First-principles data

[DFT (r2SCAN)] monoclinic Na2Tm2US6 (No. 12): first-neighbor distance r(Tm–S) = 2.69 Å, first-neighbor distance r(U–S) = 2.69 Å, first-neighbor distance r(Na–S) = 2.91 Å
[r2SCAN+rVV10] trigonal ordered Rb0.5Na0.5GeAs (No. 156): Na quadrupolar coupling magnitude = 0.222 MHz, highest ν_NQR(Na) = 0.111 MHz